{"compound": "RuTaW₂", "space_group": "No. 216", "method": "DFT (PBEsol)", "resistivity at 300 K [μΩ cm]": 29.0}
{"compound": "C₂NZr₃", "space_group": "No. 139", "method": "DFT (PBEsol)", "resistivity at 300 K [μΩ cm]": 14.8}
{"compound": "NTi₆", "space_group": "No. 65", "method": "DFT (PBEsol)", "resistivity at 300 K [μΩ cm]": 61.6}
{"compound": "In₂Mg₃Pd₄", "space_group": "No. 164", "method": "r2SCAN meta-GGA", "resistivity at 300 K [μΩ cm]": 9.4}
{"compound": "C₂Hf₃N₂Ti", "space_group": "No. 123", "method": "DFT (PBEsol)", "resistivity at 300 K [μΩ cm]": 16.7}
{"compound": "SrZnInGa2", "space_group": "Imm2", "method": "DFT (PBEsol)", "resistivity at 300 K [μΩ cm]": 15.4}
{"compound": "BPdTi", "space_group": "No. 164", "method": "DFT (PBEsol)", "resistivity at 300 K [μΩ cm]": 7.5}
{"compound": "B₂Ta₃", "space_group": "No. 127", "method": "DFT (PBEsol)", "resistivity at 300 K [μΩ cm]": 8.6}
{"compound": "Al₄CuRh₂", "space_group": "No. 65", "method": "DFT (PBEsol)", "resistivity at 300 K [μΩ cm]": 32.6}
{"compound": "HfZrZn2", "space_group": "Fm-3m", "method": "r2SCAN meta-GGA", "resistivity at 300 K [μΩ cm]": 24.6}
{"compound": "N₂TiZr", "space_group": "No. 51", "method": "r2SCAN meta-GGA", "resistivity at 300 K [μΩ cm]": 30.9}
{"compound": "A15 AuTi₃", "method": "r2SCAN meta-GGA", "resistivity at 300 K [μΩ cm]": 44.2}
{"compound": "PtSiTa", "space_group": "No. 186", "method": "DFT (PBEsol)", "remark": "doubtful", "resistivity at 300 K [μΩ cm]": 101.6}
{"compound": "HfW2MoSi4", "space_group": "Pm", "method": "r2SCAN meta-GGA", "resistivity at 300 K [μΩ cm]": 83.5}
{"compound": "AsS₃Y₄", "space_group": "No. 139", "system": "cell parameters taken from Y₄SbS₃", "method": "r2SCAN meta-GGA", "resistivity at 300 K [μΩ cm]": 30.6}
{"compound": "B₂Ir₃Sr", "space_group": "No. 191", "method": "DFT (PBEsol)", "resistivity at 300 K [μΩ cm]": 12.4}
{"compound": "GeNb₂Ni₂Si", "space_group": "No. 99", "method": "r2SCAN meta-GGA", "resistivity at 300 K [μΩ cm]": 29.2}
{"compound": "AgGeY₂", "space_group": "No. 38", "method": "r2SCAN meta-GGA", "resistivity at 300 K [μΩ cm]": 43.0}
{"compound": "C₃HfNbTi", "space_group": "No. 44", "method": "DFT (PBEsol)", "resistivity at 300 K [μΩ cm]": 19.0}
{"compound": "NbNi₂", "space_group": "No. 63", "method": "DFT (PBEsol)", "resistivity at 300 K [μΩ cm]": 24.3}
{"compound": "Ti4AsInN2", "space_group": "P-6m2", "system": "on the lattice of Ti4AuInN2", "method": "DFT (PBEsol)", "resistivity at 300 K [μΩ cm]": 60.2}
{"compound": "LaMgPd₂Zn", "space_group": "No. 119", "method": "DFT (PBEsol)", "resistivity at 300 K [μΩ cm]": 18.2}
{"compound": "Al₂LaScSi₂", "space_group": "No. 164", "method": "DFT (PBEsol)", "resistivity at 300 K [μΩ cm]": 27.4}
{"compound": "HfN₂Sn₂Zr₃", "space_group": "No. 156", "method": "DFT (PBEsol)", "resistivity at 300 K [μΩ cm]": 16.1}